## alpha-VIr (Cmmm), (100) surface, 11.5 Å film
MS1 results
electronic DOS in a window of about ±0.2 eV centered on the Fermi energy: 1.016 states/eV per atom

## intermetallic Ni₃Cu₂Ga (P3̄m1, trigonal)
PET-OMat-S (machine-learned potential) results
frequency of the lowest Γ-point optical mode (negative values denote imaginary frequencies): 110.3 cm-1

## intermetallic Ir₃Ni₅ (Cmmm, orthorhombic)
r²SCAN results
electronic DOS in a window of about ±0.4 eV centered on the Fermi energy: 1.409 states/eV per atom

## intermetallic Nb₂CrMo₃ (R3̄m, rhombohedral)
r²SCAN results
average volume per atom: 16.3 Å³ per atom

## sodium zirconium oxide (NaZr₃O₆) (Cm, monoclinic)
PBEsol results
average volume per atom: 12.7 Å³ per atom

## PdNi5Te6Se2 (R3m)
r²SCAN results
average volume per atom: 21.2 Å³ per atom

## Bi2Ge2O7 (C2/m), (110) surface, 17.0 Å film
EV93 results
E_vac − E_VBM: 5.68 eV

## Pb2CdS3 (Cmcm)
LDA results
remark: doubtful: it includes the strain energy of another functional's geometry
formation enthalpy: -0.56 eV atom⁻¹

## Zn₃S₂Te (101̄0) surface (P6₃mc, hexagonal), 10.3 Å thin film
MACE-MPA-0 (machine-learned potential) results
surface formation energy: 0.41 J m-2

## Y4SiSbTe2 (P2/m), neutral Si interstitial, 32-atom cell
r²SCAN results
electronic DOS in a window of about ±0.4 eV centered on the Fermi energy: 0.317 states/eV per atom

## A15 Nb₃Te
HISS results
electronic DOS in a window of about ±0.4 eV centered on the Fermi energy: 0.390 states/eV per atom

## HfSiO4 (I41/amd), C substituting for Si, 1 in 6
HSE06 results
calculated max. energy gap near E_F: 6.731 eV
calculated gap between the highest occupied and lowest unoccupied levels: 6.731 eV
experiment: undoped HfSiO4 (amorphous): band gap 6.0 eV